ScRh3–diamond(001) interface | r2SCAN with HSE06 band edges (remark: this method failed its lab check) | electron injection barrier: 4.20 eV | hole injection barrier: 1.10 eV
Pm-3m ThRh3(100) on I4mm BaSrTi2O6(110) [perovskite (100)] | r2SCAN+rVV10 with HSE06 band edges (remark: this method failed a lab check: a barrier's change between two metals on one substrate) | electron injection barrier: 0.23 eV | hole injection barrier: 3.07 eV
AgGaTe2(110)/AgInSe2(110) heterostructure | HSE06 (remark: not checked against measurements) | valence-band edge of AgGaTe2 above that of AgInSe2: 0.61 eV | conduction-band edge of AgGaTe2 above that of AgInSe2: 0.78 eV
ML SnS2 in contact with TaC(100) | r2SCAN+rVV10 (remark: the sheet didn't stay whole) | rigid work of separation: 1.529 J/m^2 | interface distance d: 2.595 Å | contact work function: 3.701 eV | sheet-induced vacuum level shift: 1.271 eV
Pt2Si3(0001) deposited on ScAlN2(010) [wurtzite (10-10)] | r2SCAN+rVV10 with HSE06 band edges (remark: this method failed a lab check: a barrier's change between two metals on one substrate) | electron injection barrier: 1.29 eV | hole injection barrier: 2.92 eV
GaAs–Ge1−xSnx (x = 0.03125) heterointerface, coherently strained to (110)-oriented GaAs | HSE06 with spin–orbit coupling (remark: this method failed a lab check: barrier for electrons) | conduction-band edge of Ge0.96875Sn0.03125 above that of GaAs: -0.075 eV
BaHCl(001)/DyCl3(001) heterostructure | r2SCAN+rVV10 with HSE06 band edges (remark: 4f levels left out) | valence-band edge of BaHCl above that of DyCl3: 2.34 eV | conduction-band edge of BaHCl above that of DyCl3: 1.99 eV
Al(111) on Sr-ended SrSnO3(010) (orthorhombic perovskite structure) | r2SCAN+rVV10 | interface spacing: 2.36 Å